DFT results

BaSr2Bi2 in P-3m1 by r²SCAN shifted to the HSE06 gap + SOC → refractive index at 589 nm (across c) 3.38, refractive index at 589 nm (along c) 3.98
C14H15NOS in Pc, monoclinic by r²SCAN+rVV10 → formation energy -0.11 eV/atom
AlCl4 in C2/m, monoclinic by r²SCAN+rVV10 → mean Bader charge (Al) 2.48 e, mean Bader charge (Cl) -0.62 e
Cm5O4(SeO3)2Cl3 in C2/m, monoclinic by r²SCAN → electrons per atom (filled shells, Cl 3p) 5.5, band centre from the valence band top (filled shells, Cl 3p) -2.37 eV, electrons per atom (filled shells, O 2p) 4.8, band centre from the valence band top (filled shells, O 2p) -3.40 eV
Sc5TiCo6 in Cmmm by r²SCAN → net magnetic moment 0.15 μB/atom
Ca2Zn5Ge3 in P-4m2, tetragonal by r²SCAN → mean Bader basin volume (Ca) 14.7 Å³, mean Bader basin volume (Zn) 18.8 Å³, mean Bader basin volume (Ge) 23.3 Å³
Sc2Ni6P5 in I4/mmm, tetragonal by r²SCAN (remark: metallic, and in good metals electrons carry most of the heat) → bulk over shear modulus 2.27, longitudinal sound speed 6.80 km/s, transverse sound speed 3.58 km/s, mean sound speed 4.01 km/s, Debye temperature 512 K, minimum lattice thermal conductivity 1.4 W/(m K)
FrReF8 in P4/nmm, tetragonal by r²SCAN → formation energy -2.47 eV/atom
Eu2VF8 in P-1, triclinic by r²SCAN+U → formation energy -3.85 eV/atom
C5H3NI2 in Fmm2, orthorhombic by HSE06 → calculated band gap 3.87 eV
La12Rh6In in Im-3, cubic by r²SCAN → electrons outside the atoms per formula unit 0.50
CaAgAu2 in Cmcm by r²SCAN → colour CIELAB (L*) 90, colour CIELAB (a*) -2, colour CIELAB (b*) 6, colour CIELAB (C*) 7